{"compound": "Fe5Ir3", "space_group": "P4/mmm, No. 123", "method": "r2SCAN meta-GGA", "modulus of elasticity in shear [GPa]": 115, "Young's modulus E [GPa]": 297}
{"compound": "pašavaite (Pd3Pb2Te2)", "method": "r²SCAN+rVV10", "bulk modulus [GPa]": 48}